Computed values

crystal, space group, case, method, remark, result
MgZnO2, Pmc21, "Ca-for-Mg substitution, ordered alloy, chemical potentials referenced to the elemental phases", rev-vdW-DF2 with HSE06 band edges, not checked against measurements, formation energy for E_F in the middle of the band gap 0.01 eV; stable charge state q at midgap E_F 0.00 e
orthorhombic lead(II) zirconate, -, "Co-for-Pb substitution, at the 4g position with 4 O nearest neighbors at 2.50 Å on average, using the elemental phases as reservoirs", rev-vdW-DF2 with HSE06 band edges, not checked against measurements, formation energy for E_F in the middle of the band gap 2.00 eV; stable charge state q at midgap E_F 0.00 e
GaAlSb2, P-4m2, "As-for-Al substitution, ordered alloy, chemical potentials referenced to the elemental phases", rev-vdW-DF2 with HSE06 band edges, not checked against measurements, formation energy for E_F in the middle of the band gap 1.62 eV; stable charge state q at midgap E_F 0.00 e
Ga3AlP4, P-43m, "interstitial Na atom, ordered alloy, chemical potentials referenced to the elemental phases", DFT-HSE06, a lower state may be missing; not checked against measurements, "formation energy for E_F in the middle of the band gap 1.35 eV; stable charge state q at midgap E_F 1 e; defect formation energy ΔH_D,q (q = +1, E_F = E_V) 0.20 eV"
Mg3CdTe4, P-43m, "Y-for-Cd substitution, ordered alloy, chemical potentials referenced to the elemental phases", r²SCAN+rVV10 with HSE06 band edges, not checked against measurements, formation energy for E_F in the middle of the band gap -1.69 eV; stable charge state q at midgap E_F 1 e
hafnium zirconate, Cmmm, "Co-for-Hf substitution, Δμ_i = 0 for all elements, relative to the elemental phases", DFT-HSE06, a hybrid suits this metal reservoir poorly; not checked against measurements, "formation energy for E_F in the middle of the band gap 6.89 eV; stable charge state q at midgap E_F -2 e; defect formation energy ΔH_D,q (q = +3, E_F = E_V) 8.00 eV; defect formation energy ΔH_D,q (q = +2, E_F = E_V) 8.27 eV; defect formation energy ΔH_D,q (q = -1, E_F = E_V) 10.43 eV; defect formation energy ΔH_D,q (q = -2, E_F = E_V) 12.25 eV"
InAl3P4, P-43m, "interstitial Co atom, ordered alloy, chemical potentials referenced to the elemental phases", DFT-HSE06, a lower state may be missing; a hybrid suits this metal reservoir poorly; not checked against measurements, "formation energy for E_F in the middle of the band gap 0.93 eV; stable charge state q at midgap E_F 1 e; defect formation energy ΔH_D,q (q = +2, E_F = E_V) -0.81 eV; defect formation energy ΔH_D,q (q = +1, E_F = E_V) -0.27 eV; defect formation energy ΔH_D,q (q = 0, E_F = E_V) 1.67 eV"
antimonselite (diantimony triselenide), -, "Ba-for-Sb substitution, 4c Wyckoff site, 6 Se neighbors at an average of 2.95 Å, chemical potentials referenced to the elemental phases (Δμ_i = 0)", DFT-HSE06, not checked against measurements, "formation energy for E_F in the middle of the band gap -3.66 eV; stable charge state q at midgap E_F -1 e; defect formation energy ΔH_D,q (q = +1, E_F = E_V) -3.66 eV; defect formation energy ΔH_D,q (q = -1, E_F = E_V) -2.94 eV"
zinc blende ZnTe, -, "Sc-for-Zn substitution, Δμ_i = 0 for all elements, relative to the elemental phases", DFT-HSE06, a hybrid suits this metal reservoir poorly; not checked against measurements, "formation energy for E_F in the middle of the band gap -0.58 eV; stable charge state q at midgap E_F 1 e; defect formation energy ΔH_D,q (q = +1, E_F = E_V) -1.74 eV; defect formation energy ΔH_D,q (q = 0, E_F = E_V) -0.02 eV"
galena (PbS), Fm-3m, "interstitial Fe, with the pure elements as reservoirs", r²SCAN+rVV10 with HSE06 band edges, a lower state may be missing; not checked against measurements, formation energy for E_F in the middle of the band gap 1.47 eV; stable charge state q at midgap E_F 2 e
Al2SbAs, P-4m2, "interstitial B atom, ordered alloy, chemical potentials referenced to the elemental phases", r²SCAN+rVV10 with HSE06 band edges, a lower state may be missing; not checked against measurements, formation energy for E_F in the middle of the band gap 3.49 eV; stable charge state q at midgap E_F 0.00 e
diamond-cubic germanium, -, "substitutional Li, Δμ_i = 0 for all elements, relative to the elemental phases", rev-vdW-DF2 with HSE06 band edges, an unsure finite-size correction; not checked against measurements, formation energy for E_F in the middle of the band gap 1.41 eV; stable charge state q at midgap E_F -3 e
romarchite (tin(II) oxide), -, "interstitial Li atom, Δμ_i = 0 for all elements, relative to the elemental phases", DFT-HSE06, an unsure finite-size correction; a lower state may be missing; not checked against measurements, "formation energy for E_F in the middle of the band gap 0.11 eV; defect formation energy ΔH_D,q (q = +1, E_F = E_V) -0.06 eV"
MgZnSe2, P-4m2, "Y-for-Zn substitution, ordered alloy, chemical potentials referenced to the elemental phases", rev-vdW-DF2 with HSE06 band edges, not checked against measurements, formation energy for E_F in the middle of the band gap -1.85 eV; stable charge state q at midgap E_F 1 e
Al4Sb3As, P-43m, "Re-for-Al substitution, ordered alloy, chemical potentials referenced to the elemental phases", r²SCAN+rVV10 with HSE06 band edges, not checked against measurements, formation energy for E_F in the middle of the band gap 3.91 eV; stable charge state q at midgap E_F 0.00 e
3C-gallium monophosphide, -, "interstitial Pd atom, Δμ_i = 0 for all elements, relative to the elemental phases", r²SCAN with HSE06 band edges, a lower state may be missing; not checked against measurements, formation energy for E_F in the middle of the band gap 1.41 eV; stable charge state q at midgap E_F 0.00 e
MgZn3Se4, P-43m, "interstitial Mo atom, ordered alloy, chemical potentials referenced to the elemental phases", DFT-HSE06, a lower state may be missing; a hybrid suits this metal reservoir poorly; not checked against measurements, "formation energy for E_F in the middle of the band gap 3.44 eV; stable charge state q at midgap E_F 2 e; defect formation energy ΔH_D,q (q = +3, E_F = E_V) 0.11 eV; defect formation energy ΔH_D,q (q = +2, E_F = E_V) 0.80 eV; defect formation energy ΔH_D,q (q = +1, E_F = E_V) 2.33 eV; defect formation energy ΔH_D,q (q = 0, E_F = E_V) 4.67 eV"
ScAl7N8, Cm, "Cd-for-Sc substitution, ordered alloy, chemical potentials referenced to the elemental phases", DFT-HSE06, a hybrid suits this metal reservoir poorly; not checked against measurements, "formation energy for E_F in the middle of the band gap 5.21 eV; stable charge state q at midgap E_F -1 e; defect formation energy ΔH_D,q (q = 0, E_F = E_V) 6.72 eV; defect formation energy ΔH_D,q (q = -1, E_F = E_V) 7.89 eV"
ceria (ceric oxide), Fm-3m, "K-for-Ce substitution, Δμ_i = 0 for all elements, relative to the elemental phases", rev-vdW-DF2 with HSE06 band edges, not checked against measurements, formation energy for E_F in the middle of the band gap 9.26 eV; stable charge state q at midgap E_F -3 e
bixbyite scandium sesquioxide, -, "Be-for-Sc substitution, Wyckoff position 24d, 6 O neighbors, mean distance 2.12 Å, chemical potentials referenced to the elemental phases (Δμ_i = 0)", DFT-HSE06, a hybrid suits this metal reservoir poorly; not checked against measurements, "formation energy for E_F in the middle of the band gap 5.07 eV; stable charge state q at midgap E_F -1 e; defect formation energy ΔH_D,q (q = +3, E_F = E_V) 3.21 eV; defect formation energy ΔH_D,q (q = +1, E_F = E_V) 5.04 eV; defect formation energy ΔH_D,q (q = -1, E_F = E_V) 7.93 eV"
B3 aluminum monophosphide, -, "interstitial Au atom, Δμ_i = 0 for all elements, relative to the elemental phases", r²SCAN with HSE06 band edges, a lower state may be missing; not checked against measurements, formation energy for E_F in the middle of the band gap 2.33 eV; stable charge state q at midgap E_F 1 e
silicon carbodiimide nitride, Aea2, "interstitial B atom, Δμ_i = 0 for all elements, relative to the elemental phases", r²SCAN with HSE06 band edges, a lower state may be missing; not checked against measurements, formation energy for E_F in the middle of the band gap 2.39 eV; stable charge state q at midgap E_F 1 e
cubic dysprosium sesquioxide, -, "interstitial K atom, Δμ_i = 0 for all elements, relative to the elemental phases", r²SCAN with HSE06 band edges, a lower state may be missing; the guest's 4f shell is frozen; not checked against measurements, formation energy for E_F in the middle of the band gap 2.12 eV; stable charge state q at midgap E_F 1 e
zinc blende ZnS, F-43m, "Si-for-Zn substitution, Δμ_i = 0 for all elements, relative to the elemental phases", r²SCAN with HSE06 band edges, not checked against measurements, formation energy for E_F in the middle of the band gap 2.18 eV; stable charge state q at midgap E_F 2 e